First-principles data

With HSE06-D3(BJ)//r2SCAN+rVV10, we obtain for the ligand transfer O* + Hacac → O-H* + acac*, which hands acac to a top Sc atom (originally bonded to 5 O) on pristine bixbyite Sc2O3(111) surface (1.67 nm² cell) (remark: not checked against measurements; a lower path may exist) an Ea from the adsorbed state of 0.15 eV, an energy of the transition state relative to the isolated reactants of -1.47 eV, an activation energy of the reverse reaction of 0.88 eV and an overall activation barrier (maximum energy increase from any state to a subsequent one) of 0.15 eV.
With HSE06+D3(BJ)//r2SCAN+rVV10, we obtain for a cluster of 2 Sb atoms on the 2×1-reconstructed Si(100) surface with one H adsorbed on each dimer atom (lowest form found, unreacted with the surface) (remark: the same calculation in r2SCAN+rVV10 missed its lab check; rests on an intact structure that is metastable against reacting with the surface) an energy per atom to break the cluster up completely into isolated adatoms on the surface of 1.20 eV, a single-atom removal energy, referenced to an isolated adatom on the surface of 2.40 eV and a cluster binding energy per atom with respect to atoms in vacuum (> 0 if bound) of 1.65 eV.